{"formula": "La2Mg2Ni15", "sg": "R-3m", "xc": "DFT (r2SCAN)", "average volume per atom [A^3/atom]": 13.3}